Calculated properties

monoclinic (P21/c) HfO2 with Ti on 6.25% of the cation sites (clamped to the polar phase's (111) plane at -1% biaxial strain, in its own lowest orientation, one quasi-random Hf30Ti2O64 cell) was studied in r²SCAN+rVV10 (remark: the monoclinic phase is strongly distorted), where its mean qB(Ti) equals 2.36 e, its mean qB(Hf) equals 2.73 e and its mean qB(O) equals -1.35 e.